Computed values

## a-GaZnO (Ga:Zn = 1:5), Zn atom (bonded to 3 O; 3.66 Å from the defect) at an O vacancy holding one H (charge +1; as H on metal; the missing O was bonded to 4 Zn; nearest metals Zn at 1.8 Å, Zn at 1.9 Å, Zn at 1.9 Å, Zn at 2.7 Å and Ga at 3.8 Å)
DFT (r2SCAN) results
remark: such values missed their lab check; a learned potential made the glass
zinc-67 quadrupolar coupling C_Q: 59.2 MHz
electric-field-gradient (EFG) asymmetry η: 0.26

## a-InGaZnO4 at a low density of 5.53 g/cm³, Zn atom (bonded to 4 O at 1.95 to 2.02 Å), quenched sample no. 7, free of defects
DFT (r2SCAN) results
remark: such values missed their lab check; a learned potential made the glass
zinc-67 quadrupolar coupling C_Q: 27.2 MHz
electric-field-gradient (EFG) asymmetry η: 0.53

## amorphous mixed oxide of indium, gallium and zinc in the atomic proportions 2:1:3, Zn atom (bonded to 4 O; 2.83 Å from the defect) at interstitial H (charge -1; as H on metal; nearest metals Zn at 1.6 Å, Zn at 1.9 Å, Zn at 2.8 Å, Zn at 3.0 Å and In at 3.1 Å)
LAK on r2SCAN geometries results
remark: such values missed their lab check; a learned potential made the glass; the structure isn't a minimum in HSE06; usually not the lowest form at this charge
zinc-67 quadrupolar coupling C_Q: 25.9 MHz

## a-GaZnO (Ga:Zn = 1:1), Zn atom (bonded to 4 O; 3.55 Å from the defect) at an O vacancy holding one H (charge -1; as H on metal; the missing O was bonded to 3 Ga; nearest metals Ga at 1.8 Å, Ga at 1.9 Å, Ga at 2.3 Å, Zn at 3.1 Å and Zn at 3.2 Å)
HSE06 on r2SCAN geometries results
remark: such values missed their lab check; a learned potential made the glass; metals trap two of the electrons, and in HSE06 such forms are almost never as stable as charge +1
zinc-67 quadrupolar coupling C_Q: 17.6 MHz

## amorphous mixed oxide of indium, gallium and zinc in the atomic proportions 1:1:4, Zn atom (neighbours O at 1.97, 2.01 and 2.02 Å; H at 1.62 Å; nearest metal Zn at 2.82 Å; 1.62 Å from the defect) at an O vacancy holding two H (charge 0; as two H on metals; the missing O was bonded to 1 In and 3 Zn; nearest metals Zn at 1.9 Å, Zn at 2.1 Å, Zn at 2.3 Å, In at 2.6 Å and Zn at 3.1 Å)
LAK on r2SCAN geometries results
remark: such values missed their lab check; a learned potential made the glass; the sign means little, as η is near 1
zinc-67 quadrupolar coupling C_Q: 10.4 MHz
electric-field-gradient (EFG) asymmetry η: 0.95

## amorphous In-Ga-Zn oxide (In:Ga:Zn = 1:3:2), Zn atom (bonded to 4 O at 1.97 to 2.11 Å), defect-free, quenched sample 4
DFT (r2SCAN) results
remark: such values missed their lab check; a learned potential made the glass; the sign means little, as η is near 1
zinc-67 quadrupolar coupling C_Q: 14.8 MHz
electric-field-gradient (EFG) asymmetry η: 0.93

## amorphous mixed oxide of indium, gallium and zinc in the atomic proportions 3:1:2, Zn atom (neighbours O at 1.94, 1.98, 1.99 and 2.14 Å; nearest metal Zn at 2.78 Å; 3.58 Å from the defect) at an O vacancy (charge +2; the missing O was bonded to 1 In, 1 Ga and 2 Zn; nearest metals Ga at 1.9 Å, In at 2.4 Å, Zn at 2.4 Å, Zn at 2.9 Å and Zn at 3.0 Å)
LAK on r2SCAN geometries results
remark: such values missed their lab check; a learned potential made the glass; includes a lasting rearrangement of the glass; the sign means little, as η is near 1
zinc-67 quadrupolar coupling C_Q: 24.5 MHz
electric-field-gradient (EFG) asymmetry η: 0.93

## a-InZnO (In:Zn = 5:1), Zn atom (bonded to 4 O; 3.36 Å from the defect) at an O vacancy holding two H (charge +2; as one H on metal and a hydroxyl; the missing O was bonded to 3 In; nearest metals In at 2.1 Å, In at 2.1 Å, In at 2.3 Å, In at 3.4 Å and In at 3.6 Å)
DFT (r2SCAN) results
remark: such values missed their lab check; a learned potential made the glass; includes a lasting rearrangement of the glass
zinc-67 quadrupolar coupling C_Q: 13.0 MHz
electric-field-gradient (EFG) asymmetry η: 0.37

## amorphous In-Ga-Zn oxide (In:Ga:Zn = 1:3:6), Zn atom (bonded to 4 O; 3.30 Å from the defect) at an O vacancy holding one H (charge -1; as H on metal; the missing O was bonded to 1 Ga and 3 Zn; nearest metals Ga at 1.8 Å, Zn at 1.9 Å, Zn at 2.2 Å, Zn at 2.6 Å and Zn at 3.3 Å)
DFT (r2SCAN) results
remark: such values missed their lab check; a learned potential made the glass; metals trap two of the electrons, and in HSE06 such forms are almost never as stable as charge +1
zinc-67 quadrupolar coupling C_Q: 15.2 MHz
electric-field-gradient (EFG) asymmetry η: 0.79

## amorphous In-Zn oxide (In:Zn = 1:5), Zn atom (bonded to 4 O at 1.93 to 2.04 Å), defect-free, quenched sample 2
r2SCAN with semicore states results
remark: such values missed their lab check; a learned potential made the glass
zinc-67 quadrupolar coupling C_Q: -15.6 MHz

## a-InZnO (In:Zn = 1:3), Zn atom (bonded to 4 O; 3.52 Å from the defect) at an O vacancy (charge +2; the missing O was bonded to 2 In and 2 Zn; nearest metals In at 2.1 Å, Zn at 2.6 Å, Zn at 2.6 Å, In at 2.7 Å and Zn at 3.2 Å)
DFT (r2SCAN) results
remark: such values missed their lab check; a learned potential made the glass; includes a lasting rearrangement of the glass
zinc-67 quadrupolar coupling C_Q: -8.8 MHz
electric-field-gradient (EFG) asymmetry η: 0.54

## a-InZnO (In:Zn = 1:1), Zn atom (with a share of the trapped electrons; neighbours O at 1.99, 2.01 and 2.05 Å; nearest metal Zn at 2.64 Å; 1.55 Å from the defect) at an O vacancy (charge 0; the missing O was bonded to 1 In and 3 Zn; nearest metals Zn at 1.5 Å, Zn at 1.7 Å, Zn at 1.7 Å, Zn at 2.7 Å and In at 3.0 Å)
LAK on r2SCAN geometries results
remark: such values missed their lab check; a learned potential made the glass; it may ionize in a larger cell; includes a lasting rearrangement of the glass
zinc-67 quadrupolar coupling C_Q: -4.2 MHz
electric-field-gradient (EFG) asymmetry η: 0.77

## amorphous mixed oxide of indium, gallium and zinc in the atomic proportions 2:2:1, Zn atom (bonded to 4 O at 1.94 to 2.10 Å), quenched sample no. 1, free of defects
r2SCAN with semicore states results
remark: such values missed their lab check; a learned potential made the glass; the sign means little, as η is near 1
zinc-67 quadrupolar coupling C_Q: -12.6 MHz

## amorphous In-Ga-Zn oxide (In:Ga:Zn = 1:2:1), Zn atom (bonded to 4 O; 2.47 Å from the defect) at interstitial H (charge +1; as a hydroxyl; nearest metals Zn at 2.5 Å, Zn at 2.5 Å, Zn at 2.5 Å, Ga at 3.2 Å and Ga at 3.2 Å)
LAK on r2SCAN geometries results
remark: such values missed their lab check; a learned potential made the glass
zinc-67 quadrupolar coupling C_Q: 24.7 MHz

## a-InZnO (In:Zn = 1:2), Zn atom (bonded to 3 O; to 4 O without the defect; 2.76 Å from the defect) at interstitial H (charge -1; as a hydroxyl; nearest metals Zn at 2.5 Å, Zn at 2.5 Å, In at 2.5 Å, Zn at 2.6 Å and Zn at 2.8 Å)
LAK on r2SCAN geometries results
remark: such values missed their lab check; a learned potential made the glass; metals trap two of the electrons, and in HSE06 such forms are almost never as stable as charge +1
zinc-67 quadrupolar coupling C_Q: 18.4 MHz

## a-GaZnO (Ga:Zn = 1:2), Zn atom (bonded to 4 O; 3.75 Å from the defect) at an O vacancy holding one H (charge -1; as H on metal; the missing O was bonded to 2 Ga and 2 Zn; nearest metals Ga at 1.8 Å, Zn at 2.6 Å, Zn at 2.8 Å, Zn at 3.3 Å and Zn at 3.4 Å)
LAK on r2SCAN geometries results
remark: such values missed their lab check; a learned potential made the glass; metals trap two of the electrons, and in HSE06 such forms are almost never as stable as charge +1; includes a lasting rearrangement of the glass
zinc-67 quadrupolar coupling C_Q: 18.7 MHz

## amorphous In-Ga-Zn oxide (In:Ga:Zn = 1:1:2), Zn atom (bonded to 5 O at 1.93 to 2.15 Å), defect-free, quenched sample 6
r2SCAN with semicore states results
remark: such values missed their lab check; a learned potential made the glass
zinc-67 quadrupolar coupling C_Q: -10.6 MHz

## amorphous mixed oxide of indium, gallium and zinc in the atomic proportions 3:1:1, Zn atom (bonded to 4 O; 3.53 Å from the defect) at interstitial H (charge -1; as H on metal; nearest metals In at 1.8 Å, Ga at 1.9 Å, In at 2.8 Å, In at 3.0 Å and In at 3.2 Å)
HSE06 on r2SCAN geometries results
remark: such values missed their lab check; a learned potential made the glass; usually not the lowest form at this charge
zinc-67 quadrupolar coupling C_Q: 36.7 MHz

## amorphous mixed oxide of indium, gallium and zinc in the atomic proportions 1:4:1, Zn atom (bonded to 4 O; 3.95 Å from the defect) at an O vacancy holding one H (charge -1; as H on metal; the missing O was bonded to 3 Ga; nearest metals Ga at 1.5 Å, Ga at 1.6 Å, Ga at 2.1 Å, Ga at 2.7 Å and Ga at 3.4 Å)
HSE06 on r2SCAN geometries results
remark: such values missed their lab check; a learned potential made the glass; metals trap two of the electrons, and in HSE06 such forms are almost never as stable as charge +1
zinc-67 quadrupolar coupling C_Q: 25.3 MHz

## amorphous In-Ga-Zn oxide (In:Ga:Zn = 2:1:2), Zn atom (bonded to 3 O; to 4 O without the defect; 1.49 Å from the defect) at an O vacancy (charge 0; the missing O was bonded to 1 In, 1 Ga and 2 Zn; nearest metals Zn at 1.5 Å, Ga at 1.7 Å, In at 1.9 Å, Zn at 2.6 Å and Zn at 3.6 Å)
DFT (r2SCAN) results
remark: such values missed their lab check; a learned potential made the glass; the sign means little, as η is near 1
zinc-67 quadrupolar coupling C_Q: 7.8 MHz
electric-field-gradient (EFG) asymmetry η: 0.90

## amorphous In-Ga-Zn oxide (In:Ga:Zn = 5:1:6), Zn atom (bonded to 5 O at 1.97 to 2.10 Å), defect-free, quenched sample 4
r2SCAN with semicore states results
remark: such values missed their lab check; a learned potential made the glass; the sign means little, as η is near 1
zinc-67 quadrupolar coupling C_Q: 22.4 MHz

## amorphous In-Ga-Zn oxide (In:Ga:Zn = 4:2:3), Zn atom (bonded to 4 O; 3.57 Å from the defect) at interstitial H (charge -1; as H on metal; nearest metals Zn at 1.6 Å, In at 2.1 Å, In at 2.9 Å, In at 3.0 Å and In at 3.1 Å)
LAK on r2SCAN geometries results
remark: such values missed their lab check; a learned potential made the glass; usually not the lowest form at this charge
zinc-67 quadrupolar coupling C_Q: -29.4 MHz